Computed values

[PBEsol on HSE06 geometries] SiO2 on (001) silicon under 1.5% in-plane biaxial compression, Si vacancy (charge -1; spin moment 1 μB; 2.1 Å into the Si from the interface; nearest its centre are Si at 1.5 Å, Si at 2.1 Å and Si at 2.1 Å) in a stack (remark: atoms' shifts narrowly missed their lab check; one small model of the interface): initial-state contribution to the defect-induced Si 2p binding-energy shift ΔEB of an individual atom 4.0 Å from the defect center (algebraically 3rd highest of 3 distinct shifts at that distance) = -0.44 eV, initial-state Si 2p core-electron binding energy shift (ΔCEBE) induced by the defect on one atom lying 4.0 Å from its centre, the 2nd of 3 classes at that radius from highest to lowest value = -0.24 eV, defect-induced Si 2p core-level binding energy shift (initial-state approximation, single atom at 4.0 Å from the defect centre, highest-valued of 3 groups there) = -0.17 eV, initial-state Si 2p XPS shift produced by the defect at a single atomic site 4.1 Å from its center = -0.45 eV
[PBEsol on HSE06 geometries] La-doped HfO2/SiO2 dielectric stack on the (001) surface of silicon, Si dangling bond (backed by two Si and one O) with added Cl (charge 0; 0.4 Å into the amorphous SiO2 from the Si/SiO2 interface at the channel's lower face; nearest its centre are Cl at 1.0 Å, Si at 1.0 Å and O at 2.2 Å) in a stack (remark: atoms' shifts narrowly missed their lab check; one small model of the interface): initial-state Si 2p XPS shift produced by the defect at a single atomic site 1.0 Å from its center = 0.61 eV, initial-state O 1s XPS shift produced by the defect at a single atomic site 2.2 Å from its center = 0.06 eV, defect-induced ΔEB(Si 2p) (initial state, averaged over 2 atoms 2.9 Å from the defect center) = 0.03 eV, initial-state Si 2p XPS shift produced by the defect at a single atomic site 3.8 Å from its center = 0.01 eV, defect-induced ΔEB(O 1s) (initial state, averaged over 2 atoms 3.8 Å from the defect center) = -0.03 eV, initial-state Si 2p XPS shift produced by the defect at a single atomic site 3.9 Å from its center = 0.02 eV
[PBEsol on HSE06 geometries] SiO2/4H-SiC (polar faces, model 4), regular C-C bond with added 2 F (charge +1; spin moment 1 μB; 0.1 Å into the 4H-SiC from the interface at the Si face (0001) of 4H-SiC; nearest its centre are F at 1.3 Å, C at 1.4 Å and C at 1.7 Å) in a stack (remark: atoms' shifts narrowly missed their lab check; one small model of the interface; the passivant doesn't stay bonded at the defect; a bond of the stack has broken; the named bond stays whole, and another breaks): initial-state Si 2p XPS shift produced by the defect at a single atomic site 4.1 Å from its center = 0.29 eV, initial-state O 1s XPS shift produced by the defect at a single atomic site 4.9 Å from its center = 0.09 eV